Task: estimate the DD-RSH-CAM result for Sr replacing Si in 3C-silicon carbide in F-43m.
Answer: d_min(Sr–C), q = +2 2.33 Å, magnitude of the Sr displacement from its lattice site for defect charge +2 0.04 Å, d_min(Sr–C), q = +1 2.32 Å, magnitude of the Sr displacement from its lattice site for defect charge +1 0.18 Å, d_min(Sr–C), q = 0 2.30 Å and magnitude of the Sr displacement from its lattice site for defect charge 0 0.22 Å